DFT results

Task: estimate the r2SCAN meta-GGA result for an O vacancy near the o-Hf0.5Zr0.5O2(100)/a-Al2O3 interface (4.2 Å into the amorphous Al2O3 from interface 1, at a site bonded to 3 Al) (remark: one site in one model; not converged with the cell's size; a lower structure may be missing; the same calculation in HSE06 missed its lab check).
Answer: E_t − E_V (+2/0, o-Hf0.5Zr0.5O2) 3.00 eV